r2SCAN run on elemental silicon (Si) (Fd-3m), Fe_i at the undissociated 60° dislocation core, Burgers vector 1/2⟨110⟩, line along ⟨110⟩, glide plane (111), core structure: glide set, with a 5/7 ring and its core atoms paired along the line, one defect per 15.4 Å of line (remark: this method missed its lab check; an electronic state is unsure) finished: E_b to the dislocation (q = 0, E_b > 0 attractive) = 0.30 eV
r2SCAN run on amorphous InGaZnO4 (cooled at 3 K/ps), O atom (bonded to 3 In and 1 Zn; 3.27 Å from the defect) at interstitial H (charge -1; as H on metal; nearest metals Zn at 1.6 Å, In at 1.8 Å, In at 3.4 Å, In at 3.4 Å and Zn at 3.4 Å) (remark: not checked against measurements; a learned potential made the glass; usually not the lowest form at this charge; includes a lasting rearrangement of the glass; without the cell's charged background, about 0.2 eV higher per unit of positive charge; with the core hole its sign may differ) finished: O 1s XPS binding energy shift (initial-state approximation) referenced to the mean of all O sites in the defect-free film = -0.40 eV, initial-state chemical shift of the O 1s XPS binding energy from the same atom's defect-free value = -0.24 eV
HSE06//r2SCAN+rVV10 run on hydroxylated monoclinic HfO2(001), with 7.6 bridging OH per nm², after adsorbing 3.8 HF per nm², 1.05 nm² cell finished: shift of the vacuum level from the unmodified surface, relative to the potential deep in the slab = 0.23 eV
transition-state theory on r2SCAN+rVV10 run on BPSG oxide with atomic ratios B/Si = 3/14 and P/Si = 2/14 (simulation cell Si28B6P4O75), reaction P-O + NH3 → P-NH2 + H-O of one molecule with one P-O bond, for one 1.56 Å bond taken as typical, with O (linking 1 P and 1 Si at 151°) displaced from the attacked P (4-fold coordinated by O) (remark: not checked against measurements; the glass is a bond-switching model; may be several orders of magnitude too high; the highest of 2 saddles; the H passes by way of another atom; a higher saddle may lie on the way; no tunnelling or back reaction) finished: log10 of the reaction rate constant k in s⁻¹ at 25 °C, starting from the molecular precursor state beside the bond = -20.1, log10 of the rate in s⁻¹, normalized per bond, at the equilibrium gas loading for 1 bar and 25 °C = -21.0
harmonic transition-state theory on rev-vdW-DF2 run on SiI3OCH(CH2N(CH3)2)(CH3)* dissociation to SiI3* + dmap* over NiSi(111) (Ni/Si termination), dmap: 1-dimethylamino-2-propoxide (remark: this method missed its lab check on barriers; a lower path, on which other bonds change too, may exist; it probably has a faster way to split; only an estimate, as no saddle converged) finished: log10 of the rate constant of the forward reaction in s⁻¹ at 200 °C = 1.0, log10 of the rate constant of the forward reaction in s⁻¹ at 300 °C = 3.0, log10 of the rate constant of the forward reaction in s⁻¹ at 400 °C = 4.4, base-10 logarithm of the per-site reverse rate constant in s⁻¹ at 300 °C and unit coverages = -7.9, log10 of the reaction probability per gas-surface collision at 300 °C = -2.0
r2SCAN with HSE06 band edges run on ScAl7N8 (Cm), Ni on Al's site, an ordered alloy, on the 2a site with 4 N neighbours at a mean 1.91 Å (remark: a charge may not be stable; this method missed its lab check) finished: lowest stable charge state q = -3 e
scalar-relativistic LDA run on an isolated pair of neutral Re and Pb atoms, lowest electronic state found, relative to the separate atoms (remark: not checked against measurements) finished: interaction energy at a separation of 0.45 Å = 8042.3 eV, interaction energy at a separation of 0.5 Å = 5576.7 eV, interaction energy at a separation of 0.6 Å = 2883.6 eV, interaction energy at a separation of 0.7 Å = 1607.2 eV, interaction energy at a separation of 0.8 Å = 935.7 eV, interaction energy at a separation of 0.9 Å = 564.1 eV
rev-vdW-DF2 run on Al(CH2CHCH2)* → Al* + CH2CHCH2* on the Al/Rh-terminated RhAl(110) surface finished: breaking Al-C bond distance at the TS = 2.92 Å, absolute value of the transition-state imaginary frequency, frozen slab = 76 cm-1, Q_ads^TS (Bader, net) = 0.28 e, ZPVE correction to the forward barrier height = -0.03 eV
RPBE//rev-vdW-DF2 run on the reaction HCOOH* → CHOH* + O* on Ru(0001) precovered with 1.3 PhEt per nm², 1.59 nm² cell, PhEt: ethylbenzene finished: barrier height from the adsorbed reactant to the transition state = 0.97 eV
DD-PBE0 on HSE06 geometries run on wurtzite zinc monoxide (P63mc), complex of a N-for-O substitution and a Cu-for-Zn substitution (NO–CuZn), charge 0, spin 1, about C1 symmetry, nucleus: Zn with 3 O at 1.96 Å and 1 N at 2.06 Å, 3.16 Å from the atom with the most spin (remark: the isotropic part lacks core polarization) finished: ⁶⁷Zn isotropic hyperfine interaction A_iso = 3.64 MHz, ⁶⁷Zn dipolar hyperfine coupling T (A∥ = a_iso + 2T) = 4.16 MHz
r2SCAN-D4//ωB97X-D3(BJ) run on gas-phase dissociative electron attachment e⁻ + InMe2(acac) → InMe(acac) + CH3⁻, acac: acetylacetonato (remark: not checked against measurements) finished: thermochemical threshold at 0 K = 2.65 eV
ωB97M-V/SMD//B3LYP-D4 run on second intermediate in the aqueous cleavage of the Si-N bond of Si(NH2)2(OH)-NHSiH3 (a cluster model of silicon nitride) by H2O2 (keeping its O-O bond), 3 further explicit waters, etchant at 1 mol/L, associative path; at this point: adduct finished: Si-N Wiberg bond order (bond to the leaving group) = 0.46, IAO-derived charge of the silicon center = 1.76 e, intrinsic atomic orbital (IAO) charge of the departing nitrogen = -0.96 e